isolated neutral Ni–Os diatomic system, lowest electronic state found, relative to the separated-atom limit by scalar-relativistic MP2 (remark: not checked against measurements; lacks spin-orbit coupling, which matters here; less sure, as one determinant describes the pair poorly) -> pair potential V(r) at r = 1.6 Å 4.554 eV, pair potential V(r) at r = 1.8 Å -0.715 eV, pair potential V(r) at r = 2 Å -0.694 eV
product complex for the gas-phase abstraction reaction IrCl₃ + SiH₃ → IrCl₂ + SiH₃Cl, on the quartet potential energy surface by ωB97X-D3(BJ) -> S_rel (298 K, 1 bar, separated reactants as zero) -129.9 J/(mol K), total Hirshfeld charge of the reactant 1 fragment -0.18 e, net spin population on the first reactant fragment 2.99